{"compound": "La₃SbO₃", "space_group": "C2/c, no. 15", "system": "temperature: 300", "method": "r2SCAN meta-GGA", "remark": "without scattering by electrons", "largest eigenvalue of κ_lat (r2SCAN, phonon BTE, T = 300 K) [W/mK]": 4.15, "directionally averaged lattice thermal conductivity κ_l at 300 K for a monoisotopic composition (Peierls–Boltzmann equation, r2SCAN) [W/mK]": 3.28, "lattice thermal conductivity along the a axis at 300 K from the Boltzmann transport equation with r2SCAN [W/mK]": 1.78, "r2SCAN lattice thermal conductivity κ_L in the b direction at 300 K from the phonon Boltzmann equation [W/mK]": 4.10, "lattice thermal conductivity along [001] at 300 K obtained by solving the BTE with r2SCAN force constants [W/mK]": 4.15}
{"compound": "Rb₉In₄As₇", "space_group": "P1̄, no. 2", "system": "temperature: 300", "method": "r²SCAN+rVV10", "largest eigenvalue of κ_lat (r2SCAN, phonon BTE, T = 300 K) [W/mK]": 0.40, "directionally averaged lattice thermal conductivity κ_l at 300 K for a monoisotopic composition (Peierls–Boltzmann equation, r2SCAN) [W/mK]": 0.37, "proportion of heat-carrying phonon scattering due to four-phonon interactions in an r2SCAN BTE calculation at 300 K [%]": 13.5, "phonon mean free path at 50% cumulative lattice thermal conductivity at 300 K (BTE, r2SCAN) [nm]": 13.5, "lattice thermal conductivity along the a axis at 300 K from the Boltzmann transport equation with r2SCAN [W/mK]": 0.39, "r2SCAN lattice thermal conductivity κ_L in the b direction at 300 K from the phonon Boltzmann equation [W/mK]": 0.35}